Simulation summary

* Cu4I3Cl (P-43m), -1.5% biaxial strain in (001), no Poisson relaxation: DFT-r2SCAN computed direct gap Eg,dir 1.406 eV
* Ag-Cu compound AgCu (P4/mmm), [110] axis strained uniaxially by -0.75%: OFR2 volume per atom 14.1 Å3/atom